Calculated properties

HSEsol predicts that the Cs₅CuSb₂(112̄0) surface in #166 (9.5 Å film) has an ionization energy of 2.3 eV.
HSE06 hybrid DFT predicts that the (100) surface of Si2CSn in Fmm2 (5.5 Å film) has an ionization energy of 5.1 eV.
HSEsol predicts that the MgZn₂Al₂(100) surface in #139 (11.6 Å film) (remark: doubtful) has a density of states within about 0.2 eV of the Fermi level of 0.332 states/eV per atom.
HSE06 hybrid DFT gives Ga-site Sn (site 1 of 3) in Ga₃Al₅N₇As in #8 (1 in 6) (remark: doubtful: the cell isn't fully relaxed) a density of states within about 0.4 eV of the Fermi level of 0.030 states/eV per atom.
r2SCAN+rVV10 gives a 2D sheet of WMoTe₄ in #35 (1 layer) a formation energy of -0.1 eV/atom.
DFT (PBEsol) predicts that a 2D sheet of Ge₉S₉AsSe₈ (middle pair) (remark: doubtful: the cells may differ in a second way, such as a distortion that only some of them made, so their differences needn't come from the stated change) has an interaction energy of the pair (negative for attraction) of -0.599 eV.
DFT (PBEsol) predicts that RuNiAl₁₂ in #38 has a density of states within about 0.4 eV of the Fermi level of 0.393 states/eV per atom.
HSE12s predicts that Fe10CoPd in C2/m has a net magnetic moment of 2.9 μB/atom.
r2SCAN meta-GGA predicts that Mg₄TiIn in #38 has a mean distance from Mg to its 12 nearest neighbours of 3.129 Å.
r2SCAN meta-GGA gives Re₄FeSi₃ in #140 a density of states within about 0.4 eV of the Fermi level of 0.667 states/eV per atom, a spin polarisation near the Fermi level of -14.39 % and a largest spin moment on one atom of 2.528 μB.
N12-SX predicts that KIrSe₂ in #166 has a calculated band gap of 2.0 eV.
HISS predicts that the Y₃CTe(110) surface in #63 (14.6 Å film) (remark: doubtful: it includes the strain energy of another functional's geometry) has a surface energy of 1.1 J/m2.
HSE06 hybrid DFT gives the (001) surface of NiGe in P4/nmm (9.6 Å film) (remark: doubtful) a density of states within about 0.2 eV of the Fermi level of 0.448 states/eV per atom.
DFT-LDA gives a neutral Te-on-Ta antisite (6-fold site) in TaWS₃Te in #1 (24-atom cell, from the pure elements) (remark: doubtful: it includes the strain energy of another functional's geometry) a formation energy of 6.0 eV.
HISS gives IrNi₃ in #123 (remark: doubtful: the cells may be in different spin or electronic states, so their differences needn't come from the stated change) a net magnetic moment of 1.0 μB/atom.
DFT-LDA gives As-site Se in KLi₂As in #166 (1 in 16) (remark: doubtful) a net spin moment of the cell of 0.005 μB and a largest spin moment on one atom of 0.000 μB.
r2SCAN meta-GGA gives the (001) surface of PdBiSe in P213 (12.8 Å film) a surface energy of 0.5 J/m2.
DFT (PBEsol) gives the Rb₂NaMnO₄(010) surface in #11 (5.9 Å film) a calculated band gap of 1.3 eV.
HSE06 hybrid DFT gives U-site Zr in UAgCu₄ in #216 (1 in 4) (remark: not the ground state; doubtful: it includes the strain energy of another functional's geometry) a substitution energy of -2.9 eV.
SevenNet-l3i5 (machine-learned potential) gives Mg2Rh2Al in P4/mbm a formation energy of -0.6 eV/atom.
r2SCAN meta-GGA gives FeBi₂HfO₆ in #14 a formation energy of -2.0 eV/atom.
r2SCAN+rVV10 predicts that Ag substituting for Cu in Ca4Cu in Cc (1 in 6) has a substitution energy of -0.6 eV.
r2SCAN+D3(BJ)-ATM predicts that O-site Br in beta-cristobalite SiO₂ in #122 (1 in 16) has a net spin moment of the cell of 1 μB and a largest spin moment on one atom of 0.087 μB.
PET-OMat-S (machine-learned potential) predicts that SrSn₂Te₃ in #164 (remark: without LO-TO splitting) has a highest zone-center phonon frequency of 133 cm-1.
r2SCAN+rVV10 predicts that the Pt₂Ni₂Cu₅Al(100) surface in #5 (8.4 Å film) (remark: doubtful: it includes the strain energy of another functional's geometry) has a surface energy of 2.0 J/m2.
DFT (PBEsol) predicts that S substituting for O (2-fold site) in SrAl2Ge2O8 in P-3 (1 in 24) has a substitution energy of 3.6 eV.
PBEsol+D3(BJ) predicts that Cs₂TeCl₄Br₂ in #139 (remark: doubtful: it includes the strain energy of another functional's geometry) has a formation energy of -1.5 eV/atom.
LAK gives S substituting for P in CrP in P-6m2 (12.5% S) a density of states within about 0.4 eV of the Fermi level of 0.479 states/eV per atom.
DFT (PBEsol) gives the Pt₅NiGeSi₂(100) surface in #119 (7.8 Å film) (remark: doubtful) a density of states within about 0.2 eV of the Fermi level of 0.442 states/eV per atom.
HSE06 hybrid DFT gives Ti substituting for Hf in LaHf2Pd9 in P4/mmm (1 in 4) a density of states within about 0.4 eV of the Fermi level of 0.120 states/eV per atom.
HSE06 hybrid DFT gives Ge substituting for Sn in LiSnBr3 in R3c (1 in 8) a lattice constant a of 7.360 Å, a lattice constant c of 19.74 Å, a mean distance from the doped site to its 6 nearest neighbours of 3.015 Å and a change in volume per atom of -0.087 %.
r2SCAN+D3(BJ) gives Ta₄SeS₇ in #160 a bulk modulus of 47 GPa.